Simulation summary

| formula | system | functional | remark | result |
|---|---|---|---|---|
| pristine Si(001)(2×1) | band of the symmetric Si-H stretch of SiH3 bonded to Si (one mode per cell) at the reacting site after the step SiH4(g) → SiH3* + H* (at the two atoms of one dimer (bare Si and bare Si)), 2.4 nm² per periodic cell | DFT-PBEsol | the product may have lower forms | mean length of the bonds involved in the stretch 1.500 Å |
| alpha-cristobalite SiO₂ (101) surface carrying 4.9 × 10¹⁴ single silanols/cm² | band of the symmetric C-H stretch of CH2 bonded to two C (mixed with the symmetric C-H stretch of CH3 bonded to C; one mode per cell) at the reacting site after the step O-H* + Si(nPr)Cl3 → O-Si(nPr)Cl2* + HCl, 1.6 nm² per periodic cell | r2SCAN+rVV10 | the product may have lower forms | mean length of the bonds involved in the stretch 1.096 Å; Cartesian interatomic force constant along the bond 29.1 eV/Å²; relative contribution of the named vibration to the band 67 % |